First-principles data

With HISS, we obtain for V_O + F near the interface of a-La₂O₃ on a-SiO₂ (0.3 Å into the amorphous SiO2 from interface 1) (remark: one site in one model; shallow levels aren't counted; includes a wider rearrangement of the stack; its depth differs with its charge) a stable charge with the Fermi level at the VBM of amorphous La2O3 of 1 e and a stable charge with the Fermi level at the CBM of amorphous La2O3 of -1 e.